Task: estimate the PBE0-D3(BJ) on r2SCAN+rVV10 geometries result for the reaction Hf-O + H2O → Hf-OH + H-O of one molecule with one Hf-O bond in a-HfAl2O5 (at one 3.89 Å bond picked for a low transition state and for a low product, with the attacked Hf bonded to 6 O, and the leaving O to 1 Al and 2 Hf at angles of 64°, 67° and 134° to the bond) (remark: not checked against measurements; a learned potential made the glass; other bonds change too; the search is unsure in glasses with a metal; counted from a lower form of the glass).
Answer: encounter complex energy relative to the infinitely separated molecule and glass -1.04 eV

Task: estimate the PBE0-D3(BJ) on r2SCAN+rVV10 geometries result for the reaction Hf-O + CH3OH → Hf-OCH3 + H-O of one molecule with one Hf-O bond in a-HfO2 (at one 2.2 Å bond picked as typical, with the attacked Hf bonded to 8 O, and the leaving O to 3 Hf at angles of 103° and 144° to the bond) (remark: not checked against measurements; a learned potential made the glass; other bonds change too; the search is unsure in glasses with a metal).
Answer: encounter complex energy relative to the infinitely separated molecule and glass 2.14 eV

Task: estimate the r2SCAN+rVV10 result for the reaction Si-OH + NH3 → Si-NH2 + H2O of one molecule with one Si-OH bond in amorphous SiO2 with one OH group to six Si (modelled as Si36O75H6) (at one 1.61 Å bond picked as typical, with the attacked Si bonded to 4 O, and the leaving O to 1 H and 1 Si at an angle of 119° to the bond) (remark: not checked against measurements; the glass is a bond-switching model).
Answer: encounter complex energy relative to the infinitely separated molecule and glass -0.44 eV

Q: What does r2SCAN on r2SCAN+rVV10 geometries give for the reaction Si-N + HF → Si-F + H-N of one molecule with one Si-N bond in SiN:H (amorphous, H content 20 at.%, model Si44N62H26) (at one 1.78 Å bond picked for a low transition state, with the attacked Si bonded to 4 N, and the leaving N to 1 H and 2 Si at angles of 112° and 133° to the bond) (remark: not checked against measurements; the glass is a bond-switching model)?
A: The encounter complex energy relative to the infinitely separated molecule and glass is -0.44 eV.

Task: estimate the r2SCAN on r2SCAN+rVV10 geometries result for the reaction B-O + H2O → B-OH + H-O of one molecule with one B-O bond in BPSG (Si28B6P4O75 model, Si:B:P = 14:3:2) (at one 1.36 Å bond picked for a low transition state, with the attacked B bonded to 3 O, and the leaving O to 1 B and 1 Si at an angle of 160° to the bond) (remark: not checked against measurements; the glass is a bond-switching model).
Answer: encounter complex energy relative to the infinitely separated molecule and glass -0.36 eV

Task: estimate the r2SCAN+rVV10 result for the reaction Si-O + HF → Si-F + H-O of one molecule with one Si-O bond in phosphosilicate glass with one P to eight Si (modelled as Si32P4O74) (at one 1.63 Å bond picked for a low product, with the attacked Si bonded to 4 O, and the leaving O to 2 Si at an angle of 156° to the bond) (remark: not checked against measurements; the glass is a bond-switching model).
Answer: encounter complex energy relative to the infinitely separated molecule and glass -0.08 eV

Task: estimate the r2SCAN+rVV10 result for the reaction Si-N + H2O → Si-OH + H-N of one molecule with one Si-N bond in amorphous hydrogenated silicon carbonitride (a-SiCN:H) containing 39 at.% hydrogen (Si36N22C28H54 model) (at one 1.72 Å bond picked as typical, with the attacked Si bonded to 3 N and 1 C, and the leaving N to 1 H and 2 Si at angles of 118° and 128° to the bond) (remark: not checked against measurements; the glass is a bond-switching model).
Answer: encounter complex energy relative to the infinitely separated molecule and glass -0.31 eV

Task: estimate the r2SCAN+rVV10 result for the reaction Si-O + H2S → Si-SH + H-O of one molecule with one Si-O bond in amorphous SiO2 (at one 1.64 Å bond picked for a low transition state, with the attacked Si bonded to 4 O, and the leaving O to 2 Si at an angle of 128° to the bond) (remark: not checked against measurements; a learned potential made the glass).
Answer: encounter complex energy relative to the infinitely separated molecule and glass -0.42 eV